A Zn atom (with a share of the trapped electrons; neighbours O at 1.92 and 1.94 Å; nearest metal Ga at 2.55 Å; 1.4 Å from the defect) at an O vacancy (charge 0; the missing O was bonded to 1 Ga and 2 Zn; nearest metals Zn at 1.4 Å, Zn at 1.6 Å, Ga at 1.6 Å, Zn at 3.5 Å and Ga at 3.6 Å) in low-density a-InGaZnO4 model with ρ = 5.24 g·cm⁻³ was studied in HSE06 ΔSCF on r2SCAN geometries (remark: not checked against measurements; a learned potential made the glass), where its ΔEB(Zn 2p) with respect to the pristine-film Zn average equals 0.37 eV.